Calculated properties

SevenNet-0 (machine-learned potential) predicts that a neutral Tl interstitial in BaTlO6I in P312 (27-atom cell, from the pure elements) has a formation enthalpy of 0.87 eV.
r2SCAN gives a neutral Zr antisite on the Fe site in tetragonal FeZrAs₂ in P4/nmm (supercell size: 32 atoms, reference: pure elements) a formation enthalpy of 1.02 eV.
r2SCAN+rVV10 predicts that a neutral vacancy on the Ni sublattice (site 2 of 4) in rhombohedral Ca₃LaNi₈ in R3m (supercell size: 36 atoms, reference: pure elements) (remark: doubtful: it includes the strain energy of another functional's geometry) has a formation enthalpy of 1.51 eV.
HSE06 gives a neutral vacancy on the Cs sublattice in tetragonal Cs₂TiBr₅I in I4mm (supercell size: 36 atoms, reference: pure elements) (remark: doubtful: it includes the strain energy of another functional's geometry) a formation enthalpy of 5.05 eV.